First-principles data

According to r²SCAN+rVV10, HfCl4 adsorbed on a full inhibitor layer of benzotriazole (bound by benzotriazole → C6H4N3* + ½ H2; 4.7 per nm²), less one molecule per cell, on bare Cu(111) surface (slab cell with a surface area of 1.48 nm²) (remark: the inhibitors move aside, over an unknown barrier) has a shortest distance from the molecule's Cl to the surface's Cu of 2.54 Å, a shortest distance from the molecule's Hf to an inhibitor's N of 2.25 Å, a height of the precursor's Hf above the undisturbed layer's top heavy atom of -2.2 Å and a net Bader charge of the adsorbed molecule of -0.06 e.